DFT results

With AM05, we obtain for a neutral Cd vacancy (site 1 of 2) in MgCd2Te3 (P2_1) (24-atom cell, from the pure elements) (remark: doubtful: it includes the strain energy of another functional's geometry) a defect formation energy of 2.86 eV.

With r2SCAN+SOC, we obtain for the neutral Ge self-interstitial in Y2Zn6Ge3 (P31m) (33-atom cell, from the pure elements) (remark: doubtful: it includes the strain energy of another functional's geometry) a defect formation energy of 2.95 eV.

With MS2, we obtain for a neutral Ca antisite on the Mg site in Ca4Mg3 (R-3) (28-atom cell, Ca-rich) (remark: doubtful: it includes the strain energy of another functional's geometry) a defect formation energy of 0.22 eV.

With PBEsol, we obtain for a neutral O vacancy in Ca2TiO4 (Fddd) (28-atom cell, from the pure elements) a defect formation energy of 5.96 eV.

Calculations on a neutral In antisite on the Ca site in CaPdIn5 (P4/mmm) (28-atom cell, from the pure elements) with PBEsol yield a defect formation energy of 2.31 eV.

Calculations on a neutral O interstitial in TaMoCN (P-3m1) (32-atom cell, from the pure elements) with r²SCAN yield a defect formation energy of 0.84 eV.

Calculations on a neutral Cu interstitial in AmOBr (P4/nmm) (24-atom cell, from the pure elements) with r²SCAN yield a defect formation energy of 0.82 eV.

With PBEsol, we obtain for a neutral Pd vacancy (site 2 of 3) in La2Pd4Zn3In (P-4m2) (30-atom cell, from the pure elements) a defect formation energy of 1.51 eV.